DFT results

When Al6Pt3Nb2Ta (Cmmm) is calculated with SOGGA, the energy of formation is -0.61 eV per atom. When La3Te2S (P-3m1) (under an applied pressure of 4 GPa) is calculated with DFT-PBEsol, the density of states within about 0.2 eV of the Fermi level is 0.631 states/eV per atom, the Drude plasma energy (in the basal plane) is 3.893 eV, the resistivity times mean free path, ρλ (mean over directions) is 16.63 10⁻¹⁶ Ω m², the resistivity times mean free path, ρλ (in the basal plane) is 17.59 10⁻¹⁶ Ω m² and the resistivity times mean free path, ρλ (along c) is 14.98 10⁻¹⁶ Ω m². When LaCsSeTe (R3m) is calculated with LC-ωPBE, the calculated band gap is 6.84 eV. When Sb3AsO4F4 (P1) is calculated with DD-RSH-CAM, the calculated band gap is 6.01 eV. We ran DFT-r2SCAN on B19 MoRh (Pmma) and found that its volume is 14.5 Å³ per atom. When InHBr (Immm) is calculated with DFT-HSE06, the calculated smallest direct gap is 2.166 eV. When ordered Mg0.75Zn0.25O (C2/m) ((010) in-plane biaxial strain of +1.6%, no out-of-plane cell relaxation) is calculated with DFT-HSE06, the calculated smallest direct gap is 5.274 eV. We ran DD-RSH-CAM on Al2MgSe3S (Cm) and found that its calculated band gap is 3.65 eV. We ran DFT-PBEsol on Mo4GeSi7 (Pmm2) and found that its energy of formation is -0.55 eV per atom. When Ta3Se (Pm-3n) is calculated with OFR2, the energy of formation is 0.03 eV per atom. When GaMg3Ba2 (R-3m) is calculated with mBEEF, the energy of formation is -0.15 eV per atom. We ran PET-OMat-S (machine-learned potential) on AgNa4I5 (Immm) (remark: without LO-TO splitting) and found that its top optical phonon is 155 cm⁻¹. We ran TPSS on PbSnBa2O6 (C2/m) (under uniaxial strain of +2% in the [100] direction) and found that its calculated band gap is 0.47 eV. We ran DFT-PBEsol on Ag2K2CsH5 (C2/m) and found that its density of states within about 0.2 eV of the Fermi level is 0.123 states/eV per atom. We ran DFT-HSE06 on indium (R-3m) (remark: doubtful) and found that its mean Fermi velocity is 13.42 10⁵ m/s. We ran vdW-DF on AgNaF2 (P63/mmc) and found that its mean electron mass is 0.58 electron masses.